Computed values

According to r²SCAN on HSE06 geometries, Ge at the N position in GaN (charge 0, spin 1/2, about C1 symmetry, nucleus: Ga with 4 N at 1.93 to 1.95 Å, 4.94 Å from the atom with the most spin) (remark: the isotropic part lacks core polarization; in a test radical the isotropic part was over 25% off the all-electron value) has a ⁶⁹Ga isotropic hyperfine coupling of 28.4 MHz and a dipolar hyperfine coupling T(⁶⁹Ga) (A∥ = A_iso + 2T) of 3.22 MHz.